Zn5NiSc6 (Cmmm, #65), (010) face, film 13.9 angstroms in thickness by LDA → D(E) averaged from about 0.2 eV below to about 0.2 eV above E_F 0.830 states/eV per atom
Pt7ZrSi2 (I4/mmm, #139), (100) face, film 7.9 angstroms in thickness by HSE → D(E) averaged from about 0.2 eV below to about 0.2 eV above E_F 0.251 states/eV per atom
InCaSrN (Cmcm, #63), (001) face, film 14.8 angstroms in thickness by r²SCAN → D(E) averaged from about 0.2 eV below to about 0.2 eV above E_F 0.330 states/eV per atom
Zr3CAs (Cmcm, #63), (110) face, film 10.0 angstroms in thickness by r²SCAN → D(E) averaged from about 0.2 eV below to about 0.2 eV above E_F 0.658 states/eV per atom
InZn2AuLa (I-4m2, #119) by GGA-PBEsol → D(E) averaged from about 0.2 eV below to about 0.2 eV above E_F 0.692 states/eV per atom, Voigt–Reuss–Hill shear modulus 27.25 GPa, Young's modulus (Voigt–Reuss–Hill average) 73.90 GPa, elastic modulus C11 102.2 GPa, elastic modulus C12 69.30 GPa, elastic modulus C13 78.94 GPa
DyPd2Sn (Fm-3m), (110) surface, 7.1 Å film by GGA-PBEsol → D(E) averaged from about 0.2 eV below to about 0.2 eV above E_F 2.091 states/eV per atom, largest local magnetic moment (spin contribution) 4.747 μB
In3NiPd (P-3m1, #164), (10-10) face, film 15.4 angstroms in thickness by r²SCAN → D(E) averaged from about 0.2 eV below to about 0.2 eV above E_F 0.383 states/eV per atom
tetragonal GeP (I4mm), (110) surface, 12.5 Å film by r²SCAN → D(E) averaged from about 0.2 eV below to about 0.2 eV above E_F 0.342 states/eV per atom
VAl2O5 (Cmcm, #63), (001) face, film 14.3 angstroms in thickness by r2SCAN+D3(BJ)-ATM → D(E) averaged from about 0.2 eV below to about 0.2 eV above E_F 0.089 states/eV per atom, spin polarization ratio near the Fermi energy 100 %, largest local magnetic moment (spin contribution) 0.911 μB
Al2Cu3Au2 (C2/m, #12), (001) face, film 12.6 angstroms in thickness by r2SCAN+SOC → D(E) averaged from about 0.2 eV below to about 0.2 eV above E_F 0.364 states/eV per atom
Zn3Al (R-3m) by LDA → D(E) averaged from about 0.2 eV below to about 0.2 eV above E_F 0.296 states/eV per atom, mean carrier speed at the Fermi energy 11.15 10⁵ m/s
WO2 (Fm-3m, #225) by r²SCAN → D(E) averaged from about 0.2 eV below to about 0.2 eV above E_F 1.535 states/eV per atom, mean carrier speed at the Fermi energy 1.925 10⁵ m/s
Pd2PuSi2 (I4/mmm, #139), (100) face, film 4.0 angstroms in thickness by PBEsol+SOC (remark: not the ground state) → D(E) averaged from about 0.2 eV below to about 0.2 eV above E_F 1.653 states/eV per atom, largest local magnetic moment (spin contribution) 4.827 μB, highest atom-resolved orbital moment m_L in absolute value 2.760 μB
AuCu3-type YSn3 (Pm-3m), (111) surface, 5.4 Å film by r²SCAN (remark: doubtful) → D(E) averaged from about 0.2 eV below to about 0.2 eV above E_F 0.735 states/eV per atom
NiRuSc2 (P4/mmm, #123), (110) face, film 11.2 angstroms in thickness by BEEF-vdW → D(E) averaged from about 0.2 eV below to about 0.2 eV above E_F 0.694 states/eV per atom
Nb3CN2 (P-62m, #189), (10-10) face, film 13.3 angstroms in thickness by N12 → D(E) averaged from about 0.2 eV below to about 0.2 eV above E_F 0.575 states/eV per atom
Bi2CuY (P4/nmm, #129) by LDA (remark: doubtful) → D(E) averaged from about 0.2 eV below to about 0.2 eV above E_F 0.340 states/eV per atom
Ir2RuW3 (P4/mmm, #123), (101) face, film 5.4 angstroms in thickness by r²SCAN → D(E) averaged from about 0.2 eV below to about 0.2 eV above E_F 0.776 states/eV per atom
TiSe (P-6m2, #187), (11-20) face, film 8.4 angstroms in thickness by r2SCAN+SOC → D(E) averaged from about 0.2 eV below to about 0.2 eV above E_F 0.607 states/eV per atom
Fe2LaPN (Cmcm, #63), (100) face, film 7.5 angstroms in thickness by SOGGA → D(E) averaged from about 0.2 eV below to about 0.2 eV above E_F 0.958 states/eV per atom
NiYGe2 (Cmcm, #63), (100) face, film 8.1 angstroms in thickness by r2SCAN+rVV10 → D(E) averaged from about 0.2 eV below to about 0.2 eV above E_F 0.510 states/eV per atom
Sn3RhCa3 (C2/m, #12), (110) face, film 8.4 angstroms in thickness by HISS → D(E) averaged from about 0.2 eV below to about 0.2 eV above E_F 0.307 states/eV per atom
IrLaSbO (P4/nmm, #129), (100) face, film 8.4 angstroms in thickness by LDA → D(E) averaged from about 0.2 eV below to about 0.2 eV above E_F 0.243 states/eV per atom
Mn2NbS6 (C2/m, #12), sheet, layer count 2 by r2SCAN+rVV10 → D(E) averaged from about 0.2 eV below to about 0.2 eV above E_F 0.316 states/eV per atom, spin polarization ratio near the Fermi energy -66.17 %, largest local magnetic moment (spin contribution) 2.874 μB